| crystal | space group | system | theory | result |
|---|---|---|---|---|
| tetragonal Ta2WSi | No. 133 | (310)-oriented surface | DFT-r2SCAN | workfunction 4.05 eV |
| MgTe | Fm-3m | (311) surface | r²SCAN+rVV10 | surface energy γ 0.55 J/m^2 |
| monoclinic FeMoO3 | No. 12 | element: Mo | PBEsol+U+V | mean linear-response U 4.70 eV; metal–ligand Hubbard ⟨V⟩ (LR) 1.06 eV; PBEsol+U+V d-orbital weight at the VBM 63 % |
| Be3SiS5 | P63mc | - | DFT-r2SCAN | magnetic moment 0.00 Bohr magnetons per atom |
| tetragonal MnAlOsO6 | No. 113 | - | DFT-r2SCAN | maximum atomic magnetic moment μ_max 2.39 Bohr magnetons; μ0M 0.00 T; energy gain of the FM state over the most stable alternative spin configuration -121 meV per magnetic atom |
| IrB | P-6m2 | - | DFT-r2SCAN | mean atomic volume 10.8 Å3/atom |
| tetragonal YMgFeCoGe2 | No. 115 | double counting: fixed, bands: r2scan, kelvin: 600 | r²SCAN+DMFT at 600 K with a fixed double counting | magnetic-ion share of the DMFT DOS at the gap edge where that share is smaller (0 if gapless or if a wide band sets the gap) 0.00 % |
| Au2CmBr5 | Fddd | - | r²SCAN+rVV10 | mean atomic volume 30.8 Å3/atom |
| hexagonal CaAuSb | No. 194 | (10-13)-oriented surface | r²SCAN+rVV10 | surface energy γ 0.80 J/m^2 |
| RuCuZn2 | Cmcm | (130) surface | DFT-r2SCAN | workfunction 4.66 eV |
| rhombohedral Ni4Sn7As6 | No. 148 | - | DFT-r2SCAN | calculated density 7.41 g/cc; formation energy ΔEcp relative to the most competing phases 75 meV/atom; cohesive energy 3.56 eV/atom; D(EF) 0.30 per eV per atom |
| NdAlBi2 | I4/mcm | - | r²SCAN+rVV10 | mean atomic volume 28.3 Å3/atom |
| orthorhombic LiAlSi2 | No. 44 | - | DFT-r2SCAN | mean atomic volume 18.1 Å3/atom |
| monoclinic CoScVS4 | No. 12 | - | r²SCAN+rVV10 | calculated energy band gap 0.00 eV |
| orthorhombic YCuAlP | No. 59 | - | r²SCAN+rVV10 | formation energy -1.01 eV/atom |
| ScGe3N5 | I4/m | - | DFT-r2SCAN | magnetic moment 0.00 Bohr magnetons per atom |